Computed values

| Compound | Case | Functional | Remark | C_Q (e²qQ/h) of ⁷¹Ga [MHz] |
|---|---|---|---|---|
| amorphous InGaZnO4 of low density (4.75 g/cm³) | Ga atom (bonded to 4 O at 1.81 to 1.90 Å) (the higher in coupling of 2 such), defect-free, quenched sample 8 | LAK on r2SCAN geometries | such values missed their lab check; a learned potential made the glass | 26.0 |